{"compound": "rhombohedral La2PoI2", "space_group": "R-3m", "method": "r2SCAN+rVV10", "intraband plasma frequency maximised over crystal directions [eV]": 3.42, "root-mean-square Fermi speed ⟨v_F²⟩^(1/2) [10⁵ m/s]": 4.52, "bulk resistivity times mean free path, ρ_0λ [10⁻¹⁶ Ω m²]": 31.6, "(ρλ)_min (best transport axis) [10⁻¹⁶ Ω m²]": 21.3, "majority-minus-minority spin polarisation of the current [%]": 0.0}